- MgIn4Ga4 [I4/mmm], neutral H interstitial, 27-atom cell: PBEsol N(E) within ~0.4 eV of E_F 0.392 states/eV per atom
- Mg2RhAl3 [P6_3/mmc, hexagonal]: LDA N(E) within ~0.4 eV of E_F 0.400 states/eV per atom
- USi3 [Pm-3m, cubic], point defect Zr_U, 1 of 8 replaced: r2SCAN N(E) within ~0.4 eV of E_F 0.690 states/eV per atom
- Y6RhIn2 [P-62m, hexagonal]: v2-sregTM N(E) within ~0.4 eV of E_F 1.336 states/eV per atom
- Pd7Sn [Fm-3m], Al substituting for Sn, 1 in 4: LDA N(E) within ~0.4 eV of E_F 1.156 states/eV per atom
- MgPd4In3 [I4/mmm, tetragonal]: HSE06 N(E) within ~0.4 eV of E_F 0.277 states/eV per atom
- Ti2Rh2CoCuAl2 [P-4m2, tetragonal], point defect Ga_Al, 1 of 8 replaced: PBEsol N(E) within ~0.4 eV of E_F 0.633 states/eV per atom, near-E_F spin polarization 15.77 %, net spin magnetisation per cell 4.777 Bohr magnetons, largest atomic spin magnetic moment 0.978 Bohr magnetons
- Y8Ru [P-62m, hexagonal], neutral point defect Va_Y (13-fold site), 27-atom simulation cell: vdW-DF-cx N(E) within ~0.4 eV of E_F 1.358 states/eV per atom